Simulation summary

SrSnGeO5 (C2/c), at 300 K by r2SCAN meta-GGA => median mean free path of heat carriers 18 nm, median heat-carrier speed 3.0 km/s, median lifetime of heat-carrying phonons 5.3 ps
Sr2Ag(PO4)2 (C2/m), at T = 600 K by r2SCAN meta-GGA => median mean free path of heat carriers 5.7 nm, median heat-carrier speed 2.6 km/s, median lifetime of heat-carrying phonons 2.1 ps